{"compound": "subsurface interstitial S under the Si-terminated NiSi2(111) surface", "system": "2.0 S atoms/nm², most stable site up to 2.58 Å deep", "method": "rev-vdW-DF2", "remark": "a host atom moved far off its site; metastable, as a structure with a displaced host atom lies lower", "height of S relative to the top atomic plane of the clean surface [Å]": -2.14, "shortest S–Si distance [Å]": 2.14, "shortest S–Ni distance [Å]": 2.18, "Bader effective charge of S [e]": -1.16}
{"compound": "S in place of one Ti atom 0.2 Å below the TiN(100) surface", "system": "S relaxes off the site", "method": "rev-vdW-DF2", "remark": "run without spin, though it may be magnetic; metastable, as the impurity lies over 1 eV lower away from the site", "height of S relative to the top atomic plane of the clean surface [Å]": 0.99, "off-site relaxation distance of sulfur [Å]": 1.62, "shortest S–N distance [Å]": 1.74, "shortest S–Ti distance [Å]": 2.35, "Bader effective charge of S [e]": 0.52, "largest host-lattice atomic displacement u_max [Å]": 0.20}
{"compound": "atomic S on the stepped (211) facet of Ir", "system": "1.4 S atoms/nm², most stable site", "method": "rev-vdW-DF2", "height of S relative to the top atomic plane of the clean surface [Å]": 1.44, "shortest S–Ir distance [Å]": 2.29, "Bader effective charge of S [e]": -0.21}
{"compound": "S in place of one Ru atom 2.1 Å below the Al/Ru-terminated RuAl(110) surface", "method": "rev-vdW-DF2", "height of S relative to the top atomic plane of the clean surface [Å]": -1.53, "off-site relaxation distance of sulfur [Å]": 0.78, "shortest S–Ru distance [Å]": 2.33, "shortest S–Al distance [Å]": 2.53, "Bader effective charge of S [e]": -0.88, "largest host-lattice atomic displacement u_max [Å]": 0.71}
{"compound": "one S atom filling a single Si vacancy 1.9 Å beneath the Co/Si-terminated (110) facet of CoSi2", "method": "rev-vdW-DF2", "height of S relative to the top atomic plane of the clean surface [Å]": -1.88, "off-site relaxation distance of sulfur [Å]": 0.03, "shortest S–Co distance [Å]": 2.15, "Bader effective charge of S [e]": -0.51, "largest host-lattice atomic displacement u_max [Å]": 0.22}